Calculated properties

With GAM, we obtain for iron at the aluminum position in Ca₃AlO (Pm3̄m) (25% Fe) an average DOS within approximately ±0.4 eV of the Fermi level of 0.690 states/eV per atom, a spin polarization ratio near the Fermi energy of -38.28 %, a M_tot per cell of 1.638 μB and a highest spin magnetic moment among all atomic sites of 3.091 μB.
Calculations on a (110)-oriented surface of Ti₂NbPd (P4/mmm) (6.7 Å film) with HSE06 (remark: doubtful: it includes the strain energy of another functional's geometry) yield a surface energy γ of 2.17 J/m^2.
Calculations on a (112̄0)-oriented surface of PtNiO₂ (R3̄m) (4.3 Å film) with HSE06 (remark: not the ground state; doubtful: it includes the strain energy of another functional's geometry) yield a surface energy γ of 1.09 J/m^2.
With r2SCAN, we obtain for copper at the palladium position in BaPdGa₆ (P4/mmm) (1 in 4) an average DOS within approximately ±0.4 eV of the Fermi level of 0.285 states/eV per atom.
Calculations on Rb₂LaInO₄ (P2/m) with MACE-MPA-0 (machine-learned potential) yield a volume of 18.3 Å³ per atom.
Calculations on Nb₂Mo₂O₉N (Imma) (far pair) with LDA yield an average DOS within approximately ±0.4 eV of the Fermi level of 0.173 states/eV per atom.
Calculations on NpOs₂Si₂ (I4/mmm) with r2SCAN yield a volume of 16.9 Å³ per atom.
With PBEsol, we obtain for a (001)-oriented surface of LaO₃ (Cmcm) (10.4 Å film) a surface energy γ of 0.69 J/m^2.
With r2SCAN+D3(BJ), we obtain for Al2Ga2TeSeS2 (Cm) a volume of 24.7 Å³ per atom.
Calculations on a (101)-oriented surface of rutile vanadium(IV) oxide (4.8 Å film) with HSE06 (remark: doubtful: the cells may be in different spin or electronic states, so their differences needn't come from the stated change) yield a highest spin magnetic moment among all atomic sites of 0.869 μB.
Calculations on a (100)-oriented surface of MoPd₇ (I4/mmm) (7.8 Å film) with r2SCAN+SOC yield an E_vac − EF of 4.87 eV.
Calculations on V₅PtC₂ (Immm) with AM05 yield a computed Eg of 0.00 eV.
With PBEsol, we obtain for a (110) film of YSi2 (about 8 Å thick) an E_vac − EF of 3.86 eV.
Calculations on Cu₁₀In₅B₅Se₁₈Br₂ (P1) (middle pair) with HSE06 yield a computed largest energy gap near the Fermi level of 1.351 eV and a computed electronic gap between occupied and empty levels of 1.351 eV.
With PBEsol, we obtain for a (110)-oriented surface of Au₅Cu (P4/mmm) (8.1 Å film) a surface energy γ of 1.29 J/m^2.
With r2SCAN, we obtain for LuSn₂ (Cmcm) a volume of 25.0 Å³ per atom.